We ran DFT (r2SCAN) on a germanium-on-arsenic substitution (site 3 of 3) in ordered GaP0.625As0.375 (P1) (1 in 6) and found that its lattice constant a is 3.884 Å, its lattice constant b is 8.788 Å, its lattice constant c is 10.36 Å, its mean distance from the doped site to its 4 nearest neighbours is 2.423 Å and its change in volume per atom is 0.057 %.
When a gold-on-indium substitution in fluorite-type PtIn2 (1 in 16) is calculated with WC, the density of states within about 0.4 eV of the Fermi level is 0.394 states/eV per atom.
When a (100)-oriented surface of La3AlO (Cmcm) (5.7 Å film) is calculated with DFT (r2SCAN), the density of states within about 0.2 eV of the Fermi level is 0.913 states/eV per atom.
When the (100) surface of SrPdRuGe2 (I-4m2) (4.2 Å film) is calculated with PET-MAD-S 1.6 (machine-learned potential), the surface energy is 1.26 J/m².
When a neutral interstitial lithium atom in ordered Hf0.25Zr0.75Se2 (R-3m) (24-atom cell, from the pure elements) is calculated with PET-OMAD-S+D3(BJ) (machine-learned potential), the formation energy is -2.00 eV.
We ran WC on Rh3Co7 (P-6m2) and found that its density of states within about 0.4 eV of the Fermi level is 1.156 states/eV per atom, its spin polarisation near the Fermi level is -22.41 % and its largest spin moment on one atom is 1.828 μB.
When CdPbO3 (R-3) is calculated with DFT (r2SCAN), the calculated widest gap near the Fermi level is 0.288 eV and the calculated gap between filled and empty levels is 0.288 eV.
When the neutral scandium vacancy in ordered ScGa2.5Al0.5 (Pbam) (32-atom cell, from the pure elements) is calculated with DFT-PBEsol (remark: doubtful), the formation energy is 2.28 eV.